DFT results

dried amorphous SiO2, with strained, exposed Si and 1.4 free OH per nm², C atom (bonded to 2 H and 2 C; one of 2 alike) of intact adsorbed butanal, coverage 0.69 per nm² | HSE06 ΔSCF on r2SCAN+rVV10 geometries (remark: not checked against measurements; one small patch, and a learned potential made the glass; the surface is metastable, as it has a lower form; at best metastable, as a reacted form is lower) | core-level C 1s binding-energy shift (relative to C bonded to 2 H and 2 C in gaseous butanal, a mean over 2 such atoms): 0.96 eV
hydroxylated monoclinic HfO2(-111), with 2.3 terminal OH and 2.3 bridging OH per nm², C atom (in C9H17N2Zr; bonded to 3 H and N; one of 4 alike) of the adsorbed product of the step O-H* + ZrCp(NMe2)3 → O-Zr(C5H5)(NMe2)2* + HNMe2, coverage 0.76 per nm² | r2SCAN ΔSCF on r2SCAN+rVV10 geometries (remark: not checked against measurements; the product may have lower forms) | C 1s core-level shift relative to C bonded to 3 H and N in gas-phase ZrCp(NMe2)3: -0.57 eV | initial-state part of the C 1s shift (relative to C bonded to 3 H and N in gaseous ZrCp(NMe2)3): 0.58 eV | core-hole screening (final-state) term of the C 1s binding energy shift w.r.t. C with 3 H and one N neighbors in gas-phase CpZr(NMe2)3: -1.15 eV
β-Si₃N₄(0001) termination carrying 6.0 NH₂ + 6.0 NH per nm², C atom (in a molecule with no bond to the surface; bonded to 3 H and N; one of 8 alike) of intact adsorbed Sn(NMe2)4, coverage 0.67 × 10¹⁴ cm⁻² | r2SCAN ΔSCF on r2SCAN+rVV10 geometries (remark: not checked against measurements) | C 1s binding energy shift with respect to C bound to 3 H and one N in gas-phase TDMASn: -0.49 eV | initial-state contribution to the C 1s core-level shift relative to C bonded to 3 H and N in gas-phase Sn(NMe2)4: 0.26 eV | ΔBE_FS(C 1s) vs. C bonded to 3 H and N in gas-phase Sn(N(CH3)2)4: -0.75 eV